At the r2SCAN+rVV10 level, the band of the bend of OH bonded to Si (mixed with the Si-O stretch of OH bonded to Si; O-C stretch of CH3 bonded to O; 2 modes per cell) at the reacting site after the step O-H* + Si(nPr)(OMe)3 → O-Si(nPr)(OMe)2* + MeOH on amorphous SiO2 surface model (OH coverage = 4.1 nm⁻²) (1.5 nm² cell) (remark: not checked against measurements; one small patch, and a learned potential made the glass; the product may have lower forms) shows an infrared intensity (per cell, field normal to the surface) of 37 km/mol.